{"formula": "rutile TiO₂ with 1 Sc_Ti and 1 H_i per 16-f.u. cell", "case": "lowest arrangement found, stress-free, space group P1, the ideal rutile cell's axes a ≤ b", "xc": "DFT-LDA", "remark": "not checked against measurements; the rutile cell can't hold a distortion that may lower it; functionals disagree on how polar it is; undoped rutile TiO2 comes out much too soft; includes local shifts around the defects", "mean polar displacement Δ_Ti along a [Å]": 0.015, "average b-axis polar displacement of titanium atoms [Å]": 0.006, "average c-axis polar displacement of titanium atoms [Å]": 0.012}
{"formula": "two-atom system of uncharged Sc and In in free space", "case": "lowest electronic state found", "xc": "scalar-relativistic r2SCAN", "gap from the lowest to the next electron configuration found with the atoms 1.6 Å apart [eV]": 0.03, "gap from the lowest to the next electron configuration found with the atoms 1.8 Å apart [eV]": 0.23, "gap from the lowest to the next electron configuration found with the atoms 2 Å apart [eV]": 0.18, "gap from the lowest to the next electron configuration found with the atoms 2.2 Å apart [eV]": 0.01, "gap from the lowest to the next electron configuration found with the atoms 2.4 Å apart [eV]": 0.12, "gap from the lowest to the next electron configuration found with the atoms 2.6 Å apart [eV]": 0.27}
{"formula": "Rh(CH₃)Cl₂ on the Al/Rh-terminated (110) surface of RhAl", "xc": "rev-vdW-DF2", "remark": "this method missed its lab check", "E_f (vs. Rh(s), CH₄(g), HCl(g), H₂(g)) [eV]": -0.82}
{"formula": "uncovered (111) face of copper", "case": "C atom (in CH3In; bonded to 3 H and In) of reacted InMe3 (split into CH3In (on Cu) and 2 × CH3 (on Cu)), coverage 1.14 per nm²", "xc": "RPBE ΔSCF on r2SCAN+rVV10 geometries", "remark": "its lab check passed, but had no case like this; other products may be lower; the hole is probably overscreened in this small cell; a charge-transfer final state, so the main line may lie higher", "C 1s binding energy (referenced to the Fermi level, calibrated to one measured line) [eV]": 284.01}
{"formula": "protonolysis reaction WOF₄(g) + HCl(g) → WOClF₃(g) + HF(g)", "xc": "transition-state theory with Eckart tunneling on r2SCAN-D4//ωB97X-D3(BJ)", "remark": "the same calculation in ωB97M-V missed its lab check on rates", "log10 k_HPL at 100 °C (k in cm³/molecule/s)": -18.9, "log10 k_HPL at 200 °C (k in cm³/molecule/s)": -17.7, "log10 k_HPL at 300 °C (k in cm³/molecule/s)": -16.8, "log10 k_HPL at 400 °C (k in cm³/molecule/s)": -16.2}
{"formula": "clean (0001) facet of Ru", "case": "reaction Ru(tmm)(CO)3 → Ru(tmm)(CO)3* (between the inhibitors; Ru(tmm)(CO)3 = tricarbonyl(trimethylenemethane)ruthenium) at a full inhibitor layer of benzaldehyde (bound by benzaldehyde → C7H5O* + ½ H2; 2.5 per nm²), less one molecule per cell,, 1.57 nm² cell", "xc": "rev-vdW-DF2//r2SCAN+rVV10", "remark": "not checked against measurements; the inhibitors move aside, over an unknown barrier; the top may be a constrained point on the way into the layer", "transition-state energy relative to the separated reactants [eV]": -0.14, "Ea from the adsorbed state [eV]": 0.51}
{"formula": "wurtzite GaN with Sc on 33.3% of the cation sites, with the dopants confined to every second basal plane", "case": "stress-free, Ga32Sc16N48 cell, single domain", "xc": "r2SCAN+rVV10", "remark": "not checked against measurements", "stiffness tensor element c11 [GPa]": 289, "stiffness tensor element c12 [GPa]": 131, "stiffness tensor element c13 [GPa]": 121, "stiffness tensor element c33 [GPa]": 261, "stiffness tensor element c44 [GPa]": 67}
{"formula": "tetragonal LaRhGe₃", "sg": "No. 107", "case": "r2SCAN structure", "xc": "HSE", "a-axis ρ₀λ figure of merit in the constant-mean-free-path approximation [×10⁻¹⁶ Ω m²]": 20.5, "ρλ along the c axis at constant λ [×10⁻¹⁶ Ω m²]": 18.6, "ρ0λ from the directionally averaged conductivity in the constant-mean-free-path approximation [×10⁻¹⁶ Ω m²]": 19.8}